Calculated properties

1. K2AgAs3Se6 (space group P21/c), Sn on As's site, site 4e at 0.39 0.17 0.51: r2SCAN+rVV10 with HSE06 band edges unpaired electron number in the q = +1 state 0.00, unpaired electron number in the q = 0 state 1, unpaired electron number in the q = -1 state 0.00